Computed values

r2SCAN gives an As dangling bond (backed by one As, one Ga and one In) with added SH near the interface of Al2O3 on As-terminated In0.5Ga0.5As(001) (in the In0.5Ga0.5As, 0.9 Å away from interface 1 with Al2O3, top (001) face, arsenic termination) (remark: one site in one model; the carrier is trapped on other atoms nearby; the site was built around H, so may be tight; a lower structure may be missing; the passivant also bonds to other atoms; not checked against measurements) a SH-radical binding energy (bound if >0), q = 0 before and after binding of 2.24 eV.